According to r²SCAN, tetragonal La2Mg in I4/mmm has a calculated band-gap energy of 0.00 eV.

At the r²SCAN level, K3Ba5Cu10Te16 in P4mm (wavelength: 555, thickness: 200) shows an a* (redness/greenness) of -3, a CIELAB b* of -10, a chroma C* of 10, a solar absorptance of a flat surface of 58 %, a visible light transmittance of a film 200 nm thick of 4 % and a photon-energy span of the hyperbolic band of 1.30 eV.

According to r²SCAN, celsian (barium aluminum silicate) has an ε∞ of 2.55, a lowest optical phonon frequency at Γ of 53 1/cm and a wavenumber of the highest vibrational mode at the Brillouin zone center with TO–LO splitting of 1138 1/cm.

According to HSE06, orthorhombic RbAgHfTe3 in Cmcm has a calculated direct gap Eg^dir of 0.37 eV.

According to r²SCAN, tetragonal BaAl3Ge in I4mm (wavelength: 200, thickness: 10) has a minimum plasma frequency over polarization directions of 3.40 eV, a reflectance R at λ = 200 nm of 65 %, a plasmonic figure of merit −ε′/ε″ at 200 nm of 1.53, a CIELAB L* of 81, an a* (redness/greenness) of 0.00 and a CIELAB b* of -1.

According to PBEsol, trigonal NaOs3O9 in P-3m1 has a heat of formation of -1.17 eV/atom.

According to HSE06, triclinic PtRhSeBr5 in P-1 has a calculated band-gap energy of 1.79 eV.

According to r2SCAN+rVV10, harmonic, Pd3W4Se4S10 in C2 has a min ω_opt(Γ) (r2SCAN, < 0 if imaginary) of 5 1/cm, an ω_max(Γ) (r2SCAN, no LO-TO splitting) of 441 1/cm, a r2SCAN frequency of the softest cell-doubling mode (imaginary shown as negative) of 3 1/cm, a largest imaginary phonon frequency (r2SCAN, given as negative, 0 if none) of 0 1/cm, a phonon cutoff frequency from r2SCAN of 441 1/cm and an average phonon frequency ⟨ω⟩ calculated with r2SCAN of 244 1/cm.

According to r2SCAN+rVV10, monoclinic Ba2MgCd2As4 in C2/m has an atomic volume of 26.8 Å³/atom.

At the r2SCAN+rVV10 level, orthorhombic potassium germanium triiodide in Pna21 shows a static dielectric constant ε0 of 12.3.

According to r2SCAN+rVV10, Tl2CdSe2 in P-4m2 has an atomic volume of 28.7 Å³/atom.

At the r2SCAN+rVV10 level, rhombohedral La2Ru2I in R-3m shows an atomic volume of 28.5 Å³/atom.

According to r2SCAN, at 300 K with vibrations, NaBaIrH6 in F-43m has a mean atomic volume at room temperature (r²SCAN, lattice vibrations included) of 13.70 Å³/atom.

At the r²SCAN level, Ba2SnSbO6 in Fm-3m shows an energy width ΔE of the transparent range above the lowest plasmon resonance of 2.94 eV, a photon-energy span of the hyperbolic band of 0.00 eV, a chroma C* of 32, a CIELAB L* of 18, an a* (redness/greenness) of 29 and a CIELAB b* of -12.

At the r²SCAN level, rhombohedral Pd6Pt9P2 in R-3 shows a solar absorptance of a flat surface of 35 %, a plasmonic figure of merit −ε′/ε″ at 633 nm of 0.44, a reflectance R at λ = 633 nm of 66 %, a visible light transmittance of a film 10 nm thick of 22 %, a polarization contrast in reflectance at 633 nm of 1 points and a plasma frequency anisotropy ωp,mid/ωp,max along the principal axes of 0.95.

At the r²SCAN level, Zr2Co in I4/mcm shows a net spin moment of 0.00 μB/atom.